DFT results

solid Ca2(iPr-guan)4, molecular crystal, space group P-1, Z = 2 in the primitive cell, hypothetical structure based on the Sr analogue
functional: rev-vdW-DF2
d_avg(Ca–N): 2.509 Å
d_avg(Ca–C): 2.998 Å
mean bridged Ca···Ca interatomic distance: 3.376 Å
smallest intermolecular H–H separation: 2.07 Å
smallest intermolecular C–C separation: 3.25 Å
smallest intermolecular C–H separation: 2.72 Å